{"compound": "gaseous CH2=C=O⁺", "system": "doublet, cation of: ketene", "method": "ωB97X-D3(BJ)", "energy of zero-point vibrations [eV]": 0.859, "harmonic wavenumber of the lowest-frequency vibration [cm-1]": 417, "ω_max (harmonic) [cm-1]": 3263}
{"compound": "amorphous InGaZnO4", "system": "O atom (neighbours Ga at 1.91 Å (which has 5 O), In at 2.16 Å (4 O), In at 2.20 Å (5 O); 4.4 Å from the defect) at an O vacancy holding one H (charge 0; as H on metal; the missing O was bonded to 1 In, 1 Ga and 1 Zn; nearest metals Ga at 1.8 Å, Zn at 2.1 Å, In at 2.5 Å, Zn at 2.7 Å and Zn at 3.2 Å)", "method": "HSE06 on r²SCAN geometries", "remark": "a learned potential made the glass; it may ionize in a larger cell; this form is never the stable one in HSE06", "s contribution to the local spin moment in the PAW sphere [electrons]": 0.007, "p-projected spin density integrated over the atomic PAW sphere [electrons]": 0.069}
{"compound": "gaseous GeMe(OMe)3⁻", "system": "doublet, anion of: trimethoxy(methyl)germane", "method": "ωB97X-D3(BJ)", "remark": "the ion is at best metastable", "Hirshfeld partial charge on germanium [e]": 0.33, "Hirshfeld charge of the methyl ligand [e]": -0.19, "algebraically smallest sum of Hirshfeld atomic charges over one CH₃O ligand [e]": -0.40, "maximum Hirshfeld charge among the OMe ligands [e]": -0.33, "Hirshfeld spin population on the Ge atom": 0.53, "Hirshfeld spin population on the methyl ligand": 0.05}
{"compound": "w-GaN:Lu with Lu at 16.7% of cation sites", "system": "zero pressure, one Ga40Lu8N48 SQS", "method": "DFT-PBEsol", "remark": "not checked against measurements", "longitudinal acoustic velocity along c (open circuit) [km/s]": 6.50}
{"compound": "H-covered Si(001)-2×1", "system": "neutral Pb atom on Si's site, 2.36 nm² cell", "method": "HSE06-D3(BJ)//r²SCAN+rVV10", "remark": "r2SCAN+rVV10 missed its lab check", "segregation energy from the ninth atomic layer to the sixth atomic layer (negative if favourable) [eV]": -0.02}
{"compound": "Al", "space_group": "Fm-3m", "system": "in shear on (001) along [110], other stresses relaxed", "method": "DFT-r2SCAN", "remark": "this method missed its lab check; in r2SCAN an instability sets in before the peak", "ideal shear strength (first maximum of the true stress) [GPa]": 6.91, "theoretical shear strength normalised by the shear modulus": 0.143}
{"compound": "the aqueous cleavage of the Si-N bond of Si(OH)2-NH in the ring Si(OH)2NH(SiH2NH)3 (a cluster model of silicon nitride) by HF2⁻", "system": "3 further explicit waters, etchant at 1 mol/L, associative path", "method": "ωB97M-V/SMD//B3LYP-D4", "remark": "this method missed its lab check; in ωB97M-V/SMD it lies below a neighboring minimum, so is no barrier from that side", "relative Gibbs energy of TS3 (Si-N scission, 25 °C, separated reactants = 0) [kJ/mol]": 12.9}
{"compound": "amorphous In-Ga oxide (In:Ga = 1:1)", "system": "In atom (bonded to 5 O; 2.67 Å from the defect) at interstitial H (charge -1; as a hydroxyl; nearest metals In at 2.7 Å, In at 2.7 Å, Ga at 2.9 Å, In at 3.0 Å and In at 3.0 Å)", "method": "DFT-r2SCAN", "remark": "such values missed their lab check, which had only other elements; a learned potential made the glass; metals trap two of the electrons, and in HSE06 such forms are almost never as stable as charge +1", "¹¹⁵In nuclear quadrupole coupling constant (C_Q) [MHz]": -189, "asymmetry parameter η of the electric field gradient tensor": 0.76}
{"compound": "C interstitial solute at the Sigma 3 (112) symmetric tilt grain boundary with [1-10] tilt axis in CsCl-type NiAl", "system": "interstitial site of lowest energy, 1 impurity atom per 0.80 nm²", "method": "DFT-r2SCAN", "remark": "not checked against measurements", "energy change on segregation from an interstitial site in bulk NiAl (negative if energetically favourable) [eV]": -1.19}
{"compound": "gaseous InCl2(NH2)⁺", "system": "doublet, cation of: amidodichloroindium", "method": "ωB97X-D3(BJ)", "Hirshfeld partial charge on indium [e]": 0.85, "Hirshfeld charge q(Cl) per atom [e]": -0.10, "sum of Hirshfeld atomic charges in the amido ligand [e]": 0.36, "Hirshfeld spin population on the In atom": 0.03, "Hirshfeld spin population ρ_spin of each Cl": 0.00, "Hirshfeld spin population of the amido group": 0.97}
{"compound": "the reaction C2H5* → CH3* + CH2* on Si/Ti-terminated Ti5Si3(0001)", "method": "harmonic transition-state theory on optB88-vdW//rev-vdW-DF2", "remark": "the same calculation in rev-vdW-DF2 missed its lab check on barriers; the program warned about an electronic state", "log10 of the rate constant of the forward reaction in s⁻¹ at 200 °C": 2.3, "log10 of the rate constant of the forward reaction in s⁻¹ at 300 °C": 4.3, "log10 of the rate constant of the forward reaction in s⁻¹ at 400 °C": 5.8}
{"compound": "BN", "space_group": "F-43m, cubic", "system": "As atom occupying a B lattice site (As_B), 1 × 10²⁰ cm⁻³ defects in the +1 charge state, 1 unpaired electron each, excluding scattering by free carriers", "method": "HSE06 (partly with r²SCAN force constants) + T-matrix and Boltzmann transport", "remark": "the same calculation in r2SCAN missed its lab check on dopants that give free carriers; the defect's scattering is probably a little low; leaves out scattering by the defect's spin or reorientation; from a small supercell, whose images affect the defect strongly", "mean phonon-defect scattering rate at 3 THz (force-constant perturbation only) [ns⁻¹]": 0.14, "mean phonon-defect scattering rate at 4 THz (force-constant perturbation only) [ns⁻¹]": 0.48, "mean phonon-defect scattering rate at 6 THz (force-constant perturbation only) [ns⁻¹]": 2.8, "mean phonon-defect scattering rate at 8 THz (force-constant perturbation only) [ns⁻¹]": 12, "mean phonon-defect scattering rate at 12 THz (force-constant perturbation only) [ns⁻¹]": 98, "mean phonon-defect scattering rate at 16 THz (force-constant perturbation only) [ns⁻¹]": 100}